First-principles data

According to PBEsol on HSE06 geometries, the Ca–vacancy complex (Ca_Hf–V_O) in m-hafnium oxide (charge +1, spin 1/2, on the O site with 3 Hf at a mean 2.08 Å, about C1 symmetry, nucleus: Hf with 7 O at 2.04 to 2.23 Å, 2.23 Å from the atom with the most spin) (remark: this charge is never the stable one) has a ∫(ρ↑ − ρ↓) dV over the atom's Voronoi cell of -0.010 electrons.
According to DFT-r2SCAN, Si in the Σ5 (001) twist grain boundary of BCC W (substituting on the most compressed W site, one solute atom per 1.00 nm²) (remark: this method missed its lab check) has an E_seg vs. substitutional solute in bulk W (E_seg < 0: segregation favored) of -0.62 eV.
According to PBEsol on r²SCAN geometries, Ge on Cu's site in amorphous Cu50Zr50 (mean over sites) (remark: not checked against measurements; a learned potential made the glass) has a substitutional energy with respect to bulk germanium and bulk copper of -1.31 eV.
According to PBEsol + Kubo-Greenwood, randomly placed Al vacancies in triniobium aluminide in Pm-3n, #223 (6.2 per 100 lattice sites, or 25% of the Al sites, atoms at rest, averaged over directions) (remark: the lattice partly rebuilt itself on relaxing; not fully relaxed) has a ρ_0 of 81.8 uOhm cm and a concentration-normalised residual resistivity of the defects of 13 μΩ cm per % of sites.
At the DD-RSH-CAM level, Zn-site Ir (Ir_Zn) in magnesium zinc oxide (MgZnO2) in Pmc2_1, #26 (an ordered alloy) shows a shortest Ir–O bond length, q = +3 of 1.82 angstrom, an Ir off-site displacement, q = +3 of 0.30 angstrom, a shortest Ir–O bond length, q = +2 of 1.92 angstrom, an Ir off-site displacement, q = +2 of 0.32 angstrom, a shortest Ir–O bond length, q = +1 of 2.05 angstrom and an Ir off-site displacement, q = +1 of 0.28 angstrom.
At the HISS level, an As vacancy–S complex in the interface region of Al2O3 on the As-terminated (001) surface of In0.5Ga0.5As (1.1 Å into the In0.5Ga0.5As from interface 1, the upper As-terminated (001) face of In0.5Ga0.5As against Al2O3) (remark: one site in one model; not checked against measurements) shows a passivation reaction energy (negative if exothermic) exchanging atoms with orthorhombic S8 (Fermi level at mid-gap of In0.5Ga0.5As) of -2.66 eV and a passivation reaction energy (negative if exothermic) from H2S, releasing H2 (Fermi level at mid-gap of In0.5Ga0.5As) of -2.16 eV.
According to r²SCAN+rVV10 on r²SCAN geometries, an extra Ni atom in amorphous SrTiO3 (mean over cells' lowest sites) (remark: not checked against measurements; a learned potential made the glass) has a transition level ε(+3/+2) measured from the VBM of 0.52 eV, a transition level ε(+2/+1) measured from the VBM of 2.19 eV and a transition level ε(+1/0) measured from the VBM of 2.83 eV.
At the DFT-r2SCAN level, the C–Re complex (C_S–Re_Mo) in molybdenite (molybdenum disulfide) in P6_3/mmc, #194 (2H polytype, at the measured lattice, charge +1, Cs symmetry, local vibrational mode: the 3rd highest of 3) shows a harmonic vibrational wavenumber of 605 1/cm and a harmonic frequency with ¹³C substituted for ¹²C at the defect C atom of 585 1/cm.